Task: estimate the HISS result for a Bi substitutional on Sn (next to 2 S and 4 Te) in TiSn₃S₄Te₄ (C2) (1/6 substitution).
Answer: density of states N(E) averaged over approximately E_F ± 0.4 eV 0.203 states/eV per atom

Task: estimate the HSE06 hybrid DFT result for a Ta substitutional on Y (14-fold site) in Y₆NiIn₂ (P-62m) (1/18 substitution).
Answer: density of states N(E) averaged over approximately E_F ± 0.4 eV 0.859 states/eV per atom

Q: What does MACE-MPA-0 (machine-learned potential) give for SnSi₇GeC (Cm)?
A: The formation energy per atom is 0.2 eV per atom.

Task: estimate the rev-vdW-DF2 result for a neutral Rh-site vacancy (site 1 of 2) in Rh₄PtAl₅ (P4/mmm) (supercell of 40 atoms).
Answer: density of states N(E) averaged over approximately E_F ± 0.4 eV 0.328 states/eV per atom

Task: estimate the r2SCAN meta-GGA result for CsCdBiBr₆(11-20) surface (P312) (film 10.9 angstroms in thickness).
Answer: IP 6.9 eV

Task: estimate the HSE06 hybrid DFT result for Sc₂Ir₆B(111) surface (Fm-3m) (film 4.6 angstroms in thickness).
Answer: electron work function 4.9 eV

Task: estimate the RS-DDH result for ThZrN₂I₂ (P4mm).
Answer: theoretical band gap E_g 2.7 eV

Task: estimate the HSE06 hybrid DFT result for a neutral N interstitial in Pt2PdSi4 (R-3m) (28-atom cell, from the pure elements) (remark: doubtful: it includes the strain energy of another functional's geometry).
Answer: formation energy E_f 1.1 eV